We ran optB88-vdW on tantalum incorporated on the niobium sublattice in cubic perovskite BaNbO₃ (space group Pm3̄m) (sublattice concentration 1/8) (remark: doubtful: the k-mesh, or the interpolation on it, may be too coarse) and found that its DOS within ~0.4 eV of E_F is 0.290 states/eV per atom.
We ran rev-vdW-DF2 on a neutral lanthanum-on-zinc antisite defect (14-fold site) in intermetallic La₄PtZn₃ (space group P4/mmm) (supercell of 32 atoms) and found that its DOS within ~0.4 eV of E_F is 0.889 states/eV per atom.
When selenium incorporated on the antimony sublattice (site 2 of 3) in In₄Ga₃Sb₇ (indium gallium antimonide) (space group R3) (sublattice concentration 1/14) is calculated with PBEsol (remark: doubtful), the substitutional energy is -0.42 eV.
When AuAsTe(100) (space group C2/m) (11.8 Å thick film) is calculated with MACE-MPA-0 (machine-learned potential), the specific surface energy is 0.12 J/m^2.